Si(001)-(2×1) with SB steps having rebonded edges and H passivation away from the reaction site, reaction C2H2(g) → C2H2* (addition to dangling bonds; one C atom bonds to each site) at the two atoms of the upper terrace's last dimer (bare Si and bare Si), in-plane supercell area 4.73 nm² by r2SCAN+rVV10 -> C-Si distance at the transition state (a bond that the reaction forms, shorter of two) 1.89 Å, C-Si distance at the transition state (a bond that the reaction forms, longer of two) 2.94 Å, lower bound on the transition state's imaginary frequency 431 cm-1
α-cristobalite SiO₂(101) with an F coverage of 4.9 nm⁻², ligand transfer F* + Si(CH3)4 → CH3* + SiF(CH3)3, which hands CH3 to a top Si atom (originally bonded to 3 O and 1 F), 1.63 nm² slab cell by r2SCAN+rVV10 -> C-Si distance at the transition state (a bond that the reaction forms) 1.98 Å, Si-F distance at the transition state (a bond that the reaction forms) 2.19 Å, Si-C distance at the transition state (a bond that the reaction breaks) 2.23 Å, F-Si distance at the transition state (a bond that the reaction breaks) 1.75 Å, lower bound on the transition state's imaginary frequency 181 cm-1